Computed values

Formula  Symmetry  System  Functional  Density of states within about 0.4 eV of the Fermi energy [states/eV per atom]
Sc4Ge2O  No. 139  antimony substitutional on germanium, 1 in 10  r2SCAN+SOC  0.750